Calculated properties

* amorphous Al₂O₃/monolayer MoS₂ stack, Mo atom (bonded to 5 S at 2.36 to 2.38 Å; 2.3 Å from the defect's centre; 3.0 Å into the monolayer MoS2 from the other interface) at an S vacancy (charge -1; spin moment 1 μB; 1.6 Å into the monolayer MoS2 from the interface) in a stack: PBEsol ΔSCF on HSE06+D3(BJ) geometries (remark: atoms' shifts narrowly missed their lab check; one small model of the interface; includes a move of the unpaired electrons, which photoemission may not show) final-state (screening) part of the Mo 3d shift (relative to the mean line inside the monolayer MoS2 without the defect) -0.20 eV